First-principles data

According to r²SCAN, Ga at the symmetric [1-210] tilt grain boundary with (10-11) boundary plane in hcp Ru (substituting on the most compressed Ru site, one solute atom per 0.66 nm²) (remark: this method missed its lab check) has a segregation energy relative to a substitutional site in bulk Ru (negative = favorable segregation) of -0.59 eV.